First-principles data

Calculations on titanium aluminum sulfide (TiAlS3) (space group Pnma, #62) with SOGGA (remark: doubtful: it includes the strain energy of another functional's geometry) yield a ΔHf of -1.1 eV per atom. Calculations on ordered HgSe0.375Te0.625 (space group P3m1, #156) with SevenNet-0 (machine-learned potential) yield a ΔHf of -0.2 eV per atom. With WC, we obtain for barium lanthanum niobium oxide (BaLa2Nb2O9) (space group I4/mmm, #139) (remark: doubtful: it includes the strain energy of another functional's geometry) a ΔHf of -3.1 eV per atom. Calculations on Co3Ni2GeSi4 (space group Amm2, #38) with r²SCAN yield a ΔHf of -0.2 eV per atom. Calculations on Cd3SbBr3 (space group Pm-3m, #221) with SCAN yield a ΔHf of -0.7 eV per atom. With mBEEF, we obtain for RuBC (space group P21/m, #11) (remark: doubtful: it includes the strain energy of another functional's geometry) a ΔHf of 0.4 eV per atom. Calculations on titanium cobalt boride (TiCo2B4) (space group Immm, #71) with revTPSS (remark: doubtful: it includes the strain energy of another functional's geometry) yield a ΔHf of -0.7 eV per atom. Calculations on ordered ScSe0.2S0.8 (space group R-3m, #166) with r2SCAN+D3(BJ)-ATM yield a ΔHf of -2.2 eV per atom. With r²SCAN, we obtain for lithium niobium oxide (Li3NbO4) (space group I-42m, #121) a ΔHf of -2.6 eV per atom. With PET-OMat-S (machine-learned potential), we obtain for cobalt platinum germanide (CoPt4Ge3) (space group I4/mmm, #139) a ΔHf of -0.1 eV per atom. Calculations on InGeBi (space group Pnma, #62) with MACE-MPA-0 (machine-learned potential) yield a ΔHf of 0.2 eV per atom. With rMS-RPBEl, we obtain for ordered Ga0.5Al0.5Ni (space group Fm-3m, #225) a ΔHf of -0.6 eV per atom. Calculations on Ni3PdSn3 (space group Cm) with r2SCAN+rVV10 yield a ΔHf of -0.2 eV per atom. With HSE, we obtain for NbMo5Ir2 intermetallic (space group P-4m2, #115) (remark: doubtful: it includes the strain energy of another functional's geometry) a ΔHf of -0.2 eV per atom. With GGA-PBEsol, we obtain for Rb4KNaBi2 intermetallic (space group P-6m2, #187) a ΔHf of -0.4 eV per atom. With GGA-PBEsol, we obtain for KHBr2 (space group R-3m, #166) a ΔHf of -1.1 eV per atom. Calculations on Mo4IrRhAl6 (space group P-3m1) with PET-OMAD-S (machine-learned potential) yield a ΔHf of -0.4 eV per atom. Calculations on Y4SeS2 (space group R-3m) with r²SCAN yield a ΔHf of -1.9 eV per atom. With SCAN, we obtain for Nb4Ru5Al (space group P4/mmm) (remark: doubtful: it includes the strain energy of another functional's geometry) a ΔHf of -0.4 eV per atom. With r²SCAN, we obtain for Ag4CuIn5 intermetallic (space group P3m1, #156) a ΔHf of 0.1 eV per atom. Calculations on Mo3NbCN3 (space group Amm2) with WC (remark: doubtful: it includes the strain energy of another functional's geometry) yield a ΔHf of -0.6 eV per atom. With DFT-LDA, we obtain for silver indium manganese telluride (AgInMnTe2) (space group I-4m2, #119) (remark: doubtful: it includes the strain energy of another functional's geometry) a ΔHf of 0.1 eV per atom. With r²SCAN, we obtain for TaNi3AlGa intermetallic (space group Pmmm, #47) a ΔHf of -0.4 eV per atom. With HSE06+D3(BJ), we obtain for IrOBr (space group Pmmn, #59) (remark: doubtful: it includes the strain energy of another functional's geometry) a ΔHf of -0.4 eV per atom. Calculations on nickel silver gold selenide (Ni2AgAuSe8) (space group C2/m, #12) with GGA-PBEsol yield a ΔHf of -0.2 eV per atom. With r²SCAN, we obtain for Sn3SeTe2 (space group Immm, #71) a ΔHf of -0.3 eV per atom. With r²SCAN, we obtain for In3Ga4AlAs8 (space group Pm) a ΔHf of -0.4 eV per atom. With SevenNet-0 (machine-learned potential), we obtain for Ta2MoWCo8 intermetallic (space group P-4m2, #115) a ΔHf of -0.2 eV per atom. With PET-OMat-S (machine-learned potential), we obtain for MgZnHg2SeTe3 (space group Amm2) a ΔHf of -0.5 eV per atom. Calculations on ordered CdS0.5Se0.5 (space group I41/amd, #141) with mBEEF (remark: doubtful: it includes the strain energy of another functional's geometry) yield a ΔHf of -0.5 eV per atom. Calculations on yttrium gallium chloride (YGaCl6) (space group R-3, #148) with HSE yield a ΔHf of -1.7 eV per atom. Calculations on V4RhPt intermetallic (space group F-43m, #216) with RPA@r2SCAN yield a ΔHf of -0.3 eV per atom.